Crystal & Space group & System & Theory & Remark & Result \\
\hline
amorphous InGaZnO4 of low density (5.53 g/cm³) & - & Ga atom (bonded to 4 O; 3.98 Å from the defect) at an O vacancy holding two H (charge +2; as one H on metal and a hydroxyl; the missing O was bonded to 1 Ga and 2 Zn; nearest metals Ga at 2.1 Å, Zn at 2.2 Å, Zn at 2.5 Å, Zn at 3.3 Å and Ga at 3.9 Å) & r²SCAN & not checked against measurements; a learned potential made the glass; without the cell's charged background, about 0.2 eV higher per unit of positive charge; with the core hole its sign may differ & Ga 1s BE shift (initial state only) vs. mean Ga BE of the defect-free film -0.47 eV; Ga 1s binding energy shift in the initial-state approximation, relative to the same atom without the defect -0.12 eV \\
Mo (110), bare & - & H2 adsorbed on a full inhibitor layer of hexafluoroacetylacetone (enol) (bound by Hhfac → C5HO2F6* + ½ H2; 2.6 per nm²), 1.54 nm² supercell & transition-state theory on optB88-vdW//r²SCAN+rVV10 & r2SCAN+rVV10 missed its lab check on layers' densities and losses & Arrhenius activation energy of molecular desorption at 250 °C 0.22 eV; log10[k$_{des}$,mol (s⁻¹)] at 150 °C 12.5; log10[k$_{des}$,mol (s⁻¹)] at 250 °C 13.0 \\
gaseous TaCl4 & - & name: tantalum tetrachloride & ωB97M-V//ωB97X-D3(BJ) & not checked against measurements; a ground state's spin is unsure & EA_adiab 1.92 eV; anion VDE 2.37 eV \\
single Rh atom on freestanding 1H-MoS$_2$ monolayer with two adjacent S vacancies in the top S layer & - & - & r²SCAN+rVV10 & this method missed its lab check & adsorption energy at the most stable site, relative to the isolated atom (positive = bound) 4.89 eV; saddle-point energy for permeation relative to the free atom -1.63 eV; energy of the Rh atom at its global minimum site, bulk Rh as reference 0.90 eV; relative energy of the pass-through transition state (zero: Rh atom in its bulk) 4.16 eV; energy at the global minimum site vs. adatom on the pristine sheet -1.90 eV; relative energy of the pass-through transition state (zero: adatom on pristine sheet) 1.36 eV \\
Li atom adsorbed on the surface of a freestanding 1T-PtSe$_2$ monolayer & - & - & r²SCAN+rVV10 & such values missed their lab check & donor level (1+/0) above E$_v$ 1.12 eV; donor level (1+/0) below E$_c$ 0.45 eV; (+1/0) charge transition level relative to the vacuum level -4.83 eV; acceptor level (0/1−) above E$_v$ 1.73 eV; acceptor level (0/1−) below E$_c$ -0.16 eV; (0/-1) charge transition level relative to the vacuum level -4.22 eV \\
gas-phase reaction RuOF4 → RuOF3 + F & - & - & a collision-limit estimate on ωB97M-V//PBE0-D3(BJ) with Lindemann falloff & not checked against measurements & log10 of the upper limit to the rate constant in s⁻¹ at 300 °C in 100 Pa of N$_2$ -8.1 \\
the asymmetric 41.0° grain boundary (1 -11 7)/(3 -3 1) (Σ57) in fluorite NiSi2 & - & - & r²SCAN & - & radius of the largest empty sphere, measured to the nearest nucleus 2.50 angstrom \\
gaseous Sn(tBu)(NMe2)2⁺ & - & singlet, cation of: (tert-butyl)bis(dimethylamido)tin & ωB97X-D3(BJ) & - & zero-point vibrational energy (ZPVE) 7.848 eV \\
W (110), bare & - & reaction [S]* + HfCp(NMe2)3 → NMe2* + [S]Hf(C5H5)(NMe2)2* (HfCp(NMe2)3 = (cyclopentadienyl)tris(dimethylamido)hafnium) at a full inhibitor layer of benzenethiol (bound by PhSH → C6H5* + S* + ½ H2; 2.0 per nm²), 1.48 nm² supercell, gas pressure 10 Pa & transition-state theory on r²SCAN+rVV10 & not checked against measurements; from a constrained structure, not a true saddle; the product can fall back, so it assumes a further step that takes 1 s; with estimated vibrations & log₁₀ of the net reaction rate per surface site (s⁻¹) at 150 °C, side reactions ignored -18.6; log₁₀ of the net reaction rate per surface site (s⁻¹) at 250 °C, side reactions ignored -17.1; log₁₀ of the net reaction rate per surface site (s⁻¹) at 350 °C, side reactions ignored -17.4 \\
polar orthorhombic (Pca21) HfO2 with Sn on 12.5% of the cation sites & - & stress-free, one quasi-random Hf28Sn4O64 cell, uniform polarization reversal through the tetragonal structure & GGA-PBEsol & not checked against measurements; the tetragonal structure is no minimum here, so the path may pass by others & polarization switching barrier 70.3 meV per formula unit; energy difference between the reversed and initial states at fixed dopant positions 0.0 meV per formula unit; ferroelectric polarization P$_s$ along c, half of the total reversal 2P_s 51.0 μC/cm² \\
an O vacancy near the interface of amorphous ZrO2 on amorphous Al2O3 & - & 5.4 Å into the amorphous ZrO2 from interface 1, total charge +1, reaction: H in the O vacancy → the vacancy + H on a nearby anion & HISS & one path at one site in one model; not checked against measurements & activation barrier in the forward direction 2.34 eV; activation energy of the reverse reaction 0.20 eV; total-energy change from initial to final state 2.14 eV \\
rutile germanium dioxide & P4$_2$/mnm & P on the Ge site (P$_{Ge}$) & DD-RSH-CAM + a hydrogenic model with r²SCAN's band mass & the host's gap may be too wide; this method missed its lab check & donor level (1+/0) above E$_v$ 5.21 eV; donor level (1+/0) below E$_c$ 0.02 eV \\
bare Ge(111), with adatoms and rest atoms (2×2) & - & surface Ge atom (bonded to 4 Ge; level with the surface's top heavy atom; one of 3 alike) & r²SCAN+rVV10 & the real surface's full reconstruction is left out & shortest Ge–Ge bond 2.58 angstrom; longest Ge–Ge bond length 2.64 angstrom \\
GaN (space group P6_3mc) doped with 9.2×10²⁰ cm⁻³ of Si replacing 2.08% of the Ga atoms & - & neutral dopants in a periodic supercell, undoped r2SCAN lattice parameters, without SOC & HSE06 on r²SCAN geometries & not checked against measurements & electron Fermi energy (E$_F$ − E$_c$) with the donors replaced by host atoms and their electrons compensated by jellium 1.187 eV \\
am-Ga$_2$O$_3$ & - & O atom (bonded to 3 Ga; 2.56 Å from the defect) at an O vacancy holding one H (charge +1; as H on metal; the missing O was bonded to 3 Ga; nearest metals Ga at 1.7 Å, Ga at 1.9 Å, Ga at 2.1 Å, Ga at 3.3 Å and Ga at 3.4 Å) & HSE06 on r²SCAN geometries & such values missed their lab check; a learned potential made the glass & ¹⁷O quadrupolar coupling constant C_Q 5.70 MHz \\
CH$_3$CHCH$_2$* → CH$_3$CHCH* + H* on Ru(10-11) & - & - & RPBE//rev-vdW-DF2 & not checked against measurements & reaction energy for separately adsorbed reactants and products -0.38 eV \\
free-standing (011) slab of polar orthorhombic (Pca21) HfO$_2$ with 4 cation layers & - & spontaneous polarization along c, positive termination gains 1 F⁻ and negative termination has 1 O swapped for F, both per 37 Å² & one-shot HSE06 on r²SCAN+rVV10 orbitals and geometries & this method missed its lab check; the k-mesh can miss a band edge & ionisation energy I from bulk E$_v$ at the surface with positive bound charge 9.39 eV; bulk-based ionization potential (IP) of the negative polar face 7.50 eV \\
F-atom loss on electron ionization of gaseous HfF$_3$Cl (products: HfF$_2$Cl⁺ + F + 2 e⁻) & - & - & ωB97M-V//ωB97X-D3(BJ) & not checked against measurements & thermodynamic threshold (T = 0 K) 14.84 eV \\
zinc-blende SiGe & F-43m & P migration by the interstitial mechanism, an ordered alloy, path: the lowest for long-range travel, charge -1 & r²SCAN & a rival form or path lies close; not checked against measurements & activation volume for migration (positive when the barrier increases with pressure) 0.8 Å^3; strain derivative of the migration barrier for biaxial strain in the (001) plane (tensile positive), minimum over orientations -107 meV/%; maximum ∂E$_m$/∂ε$_{biax}$ over orientations, (001) plane, tensile strain positive 197 meV/%; (∂E$_m$/∂ε)_min over orientations, uniaxial stress along [110], tension positive -61 meV/%; max. dE_m/dε over orientations (uniaxial stress ∥ [110], tensile ε > 0) 121 meV/% \\
InGaZnO$_4$:Sn (R3m, 11.1% substitution on the Ga site, [Sn] = 1.4×10²¹ cm⁻³) & - & periodically doped crystal, Ga and Zn segregated by layer, neutral dopants, cell held at the pristine r2SCAN size and shape, no spin-orbit interaction & TASK on r²SCAN geometries & not checked against measurements & electron Fermi energy (E$_F$ − E$_c$) with the donors replaced by host atoms and their electrons compensated by jellium 1.262 eV \\
aqueous conversion of [SrF(OH)(H2O)6] (distorted dodecahedral, singlet) to [SrF(OH)(H2O)4] (trigonal prismatic, singlet) & - & water gained or lost referenced to the liquid & LC-ωPBE-D3(BJ)/SMD//B3LYP-D4 with no outer waters & not checked against measurements & ΔG°(25 °C) 1.1 kJ/mol \\
unsupported w-AlN(0001) film (P6_3mc, 10 cation layers) & - & uncovered surfaces & r²SCAN+rVV10 & not checked against measurements & ECN of cation layer 1 from the P+ surface 3.0; ECN of cation layer 2 from the P+ surface 4.0; ECN of cation layer 3 from the P+ surface 4.0; ECN of cation layer 4 from the P+ surface 4.0; ECN of cation layer 5 from the P+ surface 4.0; ECN of cation layer 6 from the P+ surface 4.0 \\
adlayer of atomic Al on Al-terminated γ-TiAl(110) & - & surface cell area 1.37 nm² & optB88-vdW//rev-vdW-DF2 & not checked against measurements; lies above a mixture of thinner and denser layers in rev-vdW-DF2 & average formation energy per adsorbate at a coverage of 2.2 nm⁻², relative to bulk Al -0.08 eV; average formation energy per adsorbate at a coverage of 4.4 nm⁻², relative to bulk Al -0.10 eV; average formation energy per adsorbate at a coverage of 6.6 nm⁻², relative to bulk Al -0.12 eV; average formation energy per adsorbate at a coverage of 13.1 nm⁻², relative to bulk Al -0.12 eV; average formation energy per adsorbate at a coverage of 15.3 nm⁻², relative to bulk Al -0.12 eV \\
bilayer heterojunction with a SnS$_2$ top layer and a polar CuInP$_2$Se$_6$ bottom layer & - & commensurate √3×√3/1×1 stack, 30° relative rotation, matching strain applied to the polar layer, its dipole moment directed away from SnS$_2$, which faces its copper-free side & optB86b-vdW & not checked against measurements & interlayer BE 20.96 meV Å⁻²; interlayer separation measured between the facing planes of atoms 3.040 angstrom; electrostatic potential jump across the slab, top minus bottom vacuum -0.517 V \\
N in place of O close to the boundary between an amorphous Al$_2$O$_3$ film and the underlying bixbyite-structure In$_2$O$_3$(001) & - & 0.1 Å deep in bixbyite-phase In$_2$O$_3$, relative to interface 1 & HISS & one site in one model; includes a wider rearrangement of the stack; the same calculation in HSE06 missed its lab check & E(+3/+2) − E$_V$ in bixbyite In$_2$O$_3$ 1.87 eV; E(+3/0) − E$_V$ in bixbyite In$_2$O$_3$ 1.98 eV; E(+2/0) − E$_V$ in bixbyite In$_2$O$_3$ 2.03 eV \\
one added water molecule (whole or as two hydroxyls) in amorphous In-Zn oxide (In:Zn = 1:2) & - & at a site beside a void where it rests at charge 0 as two hydroxyls, with O bonded to Zn at 2.02 Å, In at 2.15 Å, In at 2.26 Å, and O bonded to Zn at 2.01 Å, Zn at 2.04 Å, In at 2.16 Å, Fermi level at the conduction band minimum, against water vapour & HSE06 & a learned potential made the glass; not checked against measurements, and a related check on crystals missed; without dispersion; one site in one model & charged-state formation energy (q = 0) -0.81 eV \\
the aqueous cleavage of the Si-Cl bond of SiCl2(OH)-Cl by acid hydrolysis with H3O⁺ & - & 3 further explicit waters, etchant at 1 mol/L, associative path & PBE0-D3(BJ)/SMD//B3LYP-D4 & this method missed its lab check; in ωB97M-V/SMD it lies below a neighboring minimum, so is no barrier from that side; probably too high, as the hydronium must stay beside the bond & G(TS2) − G(separated reactants) for H transfer at 25 °C 62.0 kJ/mol \\
the Σ11 (77-1)/(-5-57)[1-10] asymmetric tilt grain boundary in fcc Ir & - & - & r²SCAN & this method missed its lab check & γ$_{GB}$ 1.55 J m-2; interface excess volume per area 0.28 angstrom \\
Sn-O scission by NH$_3$(aq) in Sn(CH$_3$)(OH)$_2$-OSn(OH)$_2$CH$_3$ (Sn-oxo resist cluster model) & - & explicit solvation by 3 extra H2O, etchant conc. 1 M, alternate mechanism to the lowest found, via initial addition of the new ligand to the metal & r²SCAN-D4/SMD//B3LYP-D4 & this method missed its lab check; the metal has fewer neighbors than in many solids, so may react far more easily than its film; the metal may hold too few waters; ωB97M-V's barriers on metals are below measured ones; forms with a further bridge, which can be much lower, were left out & largest free energy barrier at 25 °C measured from the reactants or any preceding minimum 26.9 kJ/mol \\
Al vacancy on the Al-terminated (210) surface of CsCl-type RhAl & - & ideal surface with the energetically preferred termination & RPBE & the same calculation in r2SCAN missed its lab check on pure metals' adatoms & migration energy along [001] 1.15 eV; activation energy for diffusion along [001] (formation + migration), stoichiometric crystal at 300 °C 1.45 eV; energy barrier to migration at right angles to [001] 2.05 eV; diffusion activation energy Q = E$_f$ + E$_m$ across [001], stoichiometric crystal at 300 °C 2.36 eV \\
an extra Ir atom in organosilicate glass (SiCOH) with two methyl groups to three Si & - & charge +2, Fermi level at mid-gap, mean over cells' lowest sites & DD-PBE0 on r²SCAN geometries & not checked against measurements; the glass is a bond-switching model; this method may prefer other sites & E$_{sol}$ (ref. free Ir atom) 0.62 eV \\
aqueous equilibrium [Y(H2O)8]³⁺ + C2H4O7P2⁴⁻ ⇌ [Y(C2H5O7P2)(OH)(H2O)6]⁻ + H2O & - & ligand, in any protonation state: 1-hydroxyethane-1,1-diphosphonate & PBE0-D3(BJ)/SMD//B3LYP-D4 with no outer waters & the same calculation in ωB97M-V/SMD missed its lab check; the method's mean absolute error on like measurements is 8.8 log units & log10 of the complex formation constant at 25 °C 30.0 \\